Computed values

Crystal & Symmetry & System & Method & Remark & Result \\
\hline
orthorhombic perovskite CdSnO₃ & - & gallium atom occupying a tin lattice site, substitution level 1/8 & mBEEF & - & net spin magnetic moment per cell 0.993 μB; max. atomic spin moment ms 0.116 μB \\
Ca₂AgO₆I & R3 & neutral calcium vacancy defect (site 2 of 2), 30-atom host supercell & vdW-DF-cx & - & net spin magnetic moment per cell 1.974 μB; max. atomic spin moment ms 0.362 μB \\
HfZr2TiS8 & - & neutral S vacancy (site 8 of 8) in a sheet, 36-atom cell & r2SCAN meta-GGA & - & net spin magnetic moment per cell 2 μB; max. atomic spin moment ms 0.520 μB \\
r-BN & - & oxygen atom occupying a nitrogen lattice site, substitution level 1/32 & r2SCAN meta-GGA & doubtful: the moment doesn't fit the electron count, so bands are partly filled on this k-mesh & net spin magnetic moment per cell 0.723 μB; max. atomic spin moment ms 0.022 μB \\
K₂H₂MnOF₅ & P2₁/m & nitrogen atom occupying an oxygen lattice site, substitution level 1/4 & r2SCAN meta-GGA & not the ground state & net spin magnetic moment per cell 17 μB; max. atomic spin moment ms 3.431 μB \\
TiPd₆Ni & P4/mmm & neutral palladium vacancy defect (site 2 of 2), 32-atom host supercell & BEEF-vdW & doubtful: the cells may be in different spin or electronic states, so their differences needn't come from the stated change & net spin magnetic moment per cell 2.535 μB \\
KBr₃ & R3̄m & neutral potassium vacancy defect, 32-atom host supercell & DFT-LDA & doubtful & net spin magnetic moment per cell 0.009 μB; max. atomic spin moment ms 0.001 μB \\
ilmenite NiTiO₃ & R3̄ & phosphorus atom occupying a titanium lattice site, substitution level 1/8 & WC & not the ground state & net spin magnetic moment per cell 15 μB; max. atomic spin moment ms 1.489 μB \\
Be2Y2SiO7 & P-421m & neutral Y interstitial, 48-atom cell & rVV10 & - & net spin magnetic moment per cell 1 μB; max. atomic spin moment ms 0.408 μB \\
RbLaS2 & R-3m & neutral La vacancy, 28-atom cell & r2SCAN meta-GGA & - & net spin magnetic moment per cell 3 μB; max. atomic spin moment ms 0.276 μB \\
scheelite-type ScVO4 & I41/a & Al substituting for V, 1 in 8 & r2SCAN+rVV10 & - & net spin magnetic moment per cell 2 μB; max. atomic spin moment ms 0.325 μB \\
wurtzite-stannite Cu₂CdSiSe₄ & - & bismuth atom occupying a cadmium lattice site, substitution level 1/4 & HLE16 & - & net spin magnetic moment per cell 1 μB; max. atomic spin moment ms 0.509 μB \\